With r²SCAN+rVV10, we obtain for I<sub>2</sub>SbV (space group P-3m1) a shear modulus of elasticity of 12 GPa and a modulus of elasticity in tension of 30 GPa.
With r2SCAN, we obtain for Al<sub>6</sub>Ba<sub>4</sub>O<sub>12</sub>Te (space group I-43m) a shear modulus of elasticity of 42 GPa and a modulus of elasticity in tension of 109 GPa.
Calculations on Ge<sub>3</sub>Zr<sub>5</sub> (space group P6<sub>3</sub>/mcm) with r2SCAN yield a shear modulus of elasticity of 80 GPa and a modulus of elasticity in tension of 200 GPa.
Calculations on KSe<sub>4</sub>Zr<sub>2</sub> (space group Pnma) with r²SCAN+rVV10 yield a shear modulus of elasticity of 33 GPa and a modulus of elasticity in tension of 84 GPa.